Calculated properties

[PBE] ordered Ta₀.₅Nb₀.₅P [Pmm2, no. 25], Mo_Ta defect, 1 of 8 replaced: near-Fermi-level density of states (DOS, window half-width ≈ 0.4 eV) = 0.224 states/eV per atom
[PBE] Hf2Ti2C3N [R3m], neutral C-on-N antisite, 32-atom cell: near-Fermi-level density of states (DOS, window half-width ≈ 0.4 eV) = 0.176 states/eV per atom
[PBEsol] NiSi₄Ti [P4/mmm, no. 123], Pt_Ni defect, 1 of 4 replaced: near-Fermi-level density of states (DOS, window half-width ≈ 0.4 eV) = 0.325 states/eV per atom
[PBEsol] CuMgSb [I4̄m2, no. 119], neutral V_Sb defect, -1.5% biaxial strain in the (001) plane, 24-atom supercell: near-Fermi-level density of states (DOS, window half-width ≈ 0.4 eV) = 0.173 states/eV per atom
[r2SCAN] ordered Si₀.₅Ge₀.₂₅Sn₀.₂₅ [P3m1, no. 156], In_Si defect (next to 1 Ge and 3 Sn), x_In = 12.5%: near-Fermi-level density of states (DOS, window half-width ≈ 0.4 eV) = 0.148 states/eV per atom
[PBE] GeSb₂Te₄ [R3̄m, no. 166], neutral V_Sb defect, 28-site supercell: near-Fermi-level density of states (DOS, window half-width ≈ 0.4 eV) = 0.505 states/eV per atom
[r2SCAN] face-centered cubic Pt, neutral Nᵢ defect, 27-site supercell: near-Fermi-level density of states (DOS, window half-width ≈ 0.4 eV) = 1.274 states/eV per atom
[PBE+rVV10L] AgIr₂Mn₉N₃ [P3̄m1, no. 164]: near-Fermi-level density of states (DOS, window half-width ≈ 0.4 eV) = 0.951 states/eV per atom, spin polarisation near the Fermi level = 25.12 %, maximum spin magnetic moment on a single atom = 2.994 μ_B
[PBE] MoSe₂TaTe₂ [P6̄m2, no. 187], P_Se defect, x_P = 12.5% (remark: doubtful): near-Fermi-level density of states (DOS, window half-width ≈ 0.4 eV) = 0.513 states/eV per atom
[SCC-DFTB (tight binding)] hcp Ag [P6₃/mmc, no. 194], (0001) biaxial strain, ε_∥ = -0.75%: near-Fermi-level density of states (DOS, window half-width ≈ 0.4 eV) = 0.305 states/eV per atom
[PBE] Ge₄Pd₅Pt₃Si₄ [Pm, no. 6]: near-Fermi-level density of states (DOS, window half-width ≈ 0.4 eV) = 0.275 states/eV per atom
[LDA] BiNbTe4 [Pmn21]: near-Fermi-level density of states (DOS, window half-width ≈ 0.4 eV) = 0.488 states/eV per atom
[r2SCAN] Al₄CoNiRu₂ [Cmmm, no. 65], Ir_Ru defect, x_Ir = 12.5%: near-Fermi-level density of states (DOS, window half-width ≈ 0.4 eV) = 0.403 states/eV per atom
[r2SCAN+D3(BJ)] 1T-NbSe2 [P-3m1], Bi substituting for Nb, 25% Bi: near-Fermi-level density of states (DOS, window half-width ≈ 0.4 eV) = 0.396 states/eV per atom
[r2SCAN] Mo₂P₄TaW [Amm2, no. 38], neutral W_Mo defect (site 1 of 2), 24-site supercell: near-Fermi-level density of states (DOS, window half-width ≈ 0.4 eV) = 0.418 states/eV per atom
[vdW-DF-cx] ordered BeSiAs₁.₅P₀.₅ [Pm, no. 6]: near-Fermi-level density of states (DOS, window half-width ≈ 0.4 eV) = 0.071 states/eV per atom, energy of mixing ΔE_mix (reference states: BeSiP₂ and BeSiAs₂, both in space group R3m) = 16.14 meV/atom
[PBEsol] PdPtSi₂ [Pmn2₁, no. 31], Co_Pd defect, x_Co = 25%: near-Fermi-level density of states (DOS, window half-width ≈ 0.4 eV) = 0.257 states/eV per atom
[optB88-vdW] C₂HfTa [R3̄m, no. 166], Zr_Hf defect, 1 of 7 replaced: near-Fermi-level density of states (DOS, window half-width ≈ 0.4 eV) = 0.263 states/eV per atom
[PBE+D3(BJ)] WNbS2Se2 [P3m1]: near-Fermi-level density of states (DOS, window half-width ≈ 0.4 eV) = 0.385 states/eV per atom
[LDA] BaGaMg₁₄ [Amm2, no. 38]: near-Fermi-level density of states (DOS, window half-width ≈ 0.4 eV) = 0.467 states/eV per atom
[PBE] IrPt2PdSi4 [Pm], neutral Si vacancy (site 1 of 4), 32-atom cell: near-Fermi-level density of states (DOS, window half-width ≈ 0.4 eV) = 0.266 states/eV per atom
[vdW-DF-cx] SnWS2TeSe [P3m1], neutral Te-on-Se antisite, 24-atom cell: near-Fermi-level density of states (DOS, window half-width ≈ 0.4 eV) = 0.311 states/eV per atom
[PBEsol] LaB6 [Pm-3m]: near-Fermi-level density of states (DOS, window half-width ≈ 0.4 eV) = 0.131 states/eV per atom
[PBEsol] Co3Cu2AgSn2 [Pmm2]: near-Fermi-level density of states (DOS, window half-width ≈ 0.4 eV) = 0.932 states/eV per atom, spin polarisation near the Fermi level = -46.36 %, maximum spin magnetic moment on a single atom = 1.241 μ_B, energy of mixing ΔE_mix (reference states: Co₃Cu₃Sn₂ and Co₃Ag₃Sn₂, both in space group Pmm2) = 3.618 meV/atom
[r2SCAN+rVV10] AlB2-type B₂Y: near-Fermi-level density of states (DOS, window half-width ≈ 0.4 eV) = 0.289 states/eV per atom
[vdW-DF] SrMnCoAs2 [I-4m2], Ni substituting for Mn, 1 in 5 (remark: doubtful): near-Fermi-level density of states (DOS, window half-width ≈ 0.4 eV) = 0.668 states/eV per atom, spin polarisation near the Fermi level = -9.32 %, total spin moment per cell = 2.918 μ_B, maximum spin magnetic moment on a single atom = 1.622 μ_B
[LDA] beta1-Ni₃Si, Sn_Si defect, 1 of 8 replaced (remark: doubtful): near-Fermi-level density of states (DOS, window half-width ≈ 0.4 eV) = 0.563 states/eV per atom
[PBE] As₃SeZr₂ [P4mm, no. 99], S_Se defect, 1 of 4 replaced: near-Fermi-level density of states (DOS, window half-width ≈ 0.4 eV) = 0.246 states/eV per atom
[LDA] HgMgPtSi [P6₃mc, no. 186], Al_Hg defect, 1 of 8 replaced: near-Fermi-level density of states (DOS, window half-width ≈ 0.4 eV) = 0.358 states/eV per atom
[r2SCAN] InBNSb [R3m]: near-Fermi-level density of states (DOS, window half-width ≈ 0.4 eV) = 0.098 states/eV per atom
[r2SCAN] Mo3B2 [P4/mbm], C substituting for B, 1 in 12: near-Fermi-level density of states (DOS, window half-width ≈ 0.4 eV) = 0.493 states/eV per atom
[LDA (VWN)] orthorhombic PtSi [Pnma, no. 62], Pd_Pt defect, 25% Pd-doped, under -2% (001) epitaxial strain: near-Fermi-level density of states (DOS, window half-width ≈ 0.4 eV) = 0.259 states/eV per atom